Formula & System & Functional & Remark & Result \\
\hline
H-terminated Si0.5Ge0.5(100)-(2×1) (one H per dimer atom) & N atom (in C6H18AlN3; bonded to 2 C and Al, and to Si of the surface) of reacted Al(NMe2)3 (inserted into a surface Ge-Si bond), coverage 0.82 per nm² & r²SCAN+rVV10 & one random arrangement of the alloy; other products may be lower & bond length N-C 1.49 Å; bond length N-Al 2.05 Å; bond length N-Si (to the surface) 1.85 Å; height above the adsorbate-free surface's top heavy atom 1.8 Å \\
clean (111) surface of platinum & N atom (bonded to 2 C and Hf, and to Pt of the surface; one of 2 alike) of intact adsorbed Hf(NMe2)4, coverage 0.94 per nm² & r²SCAN+rVV10 & - & bond length N-C 1.47 Å; bond length N-Hf 2.34 Å; bond length N-Pt (to the surface) 2.09 Å; height above the adsorbate-free surface's top heavy atom 2.3 Å \\
(2×1)-reconstructed bare diamond(100) surface with unbuckled dimers & N atom (in C4H12NSi; bonded to 2 C and Si) of reacted SiMe3(NMe2) (split into C4H12NSi (on C) and CH3 (on C)), coverage 0.99 per nm² & r²SCAN+rVV10 & other products may be lower & bond length N-C 1.46 Å; bond length N-Si 1.79 Å; height above the adsorbate-free surface's top heavy atom 2.1 Å \\
clean (0001) surface of ruthenium & N atom (bonded to 2 C and Zr) of intact adsorbed Zr(NEtMe)4, coverage 0.63 per nm² & r²SCAN+rVV10 & - & bond length N-C 1.45 Å; bond length N-Zr 2.11 Å; height above the adsorbate-free surface's top heavy atom 4.6 Å \\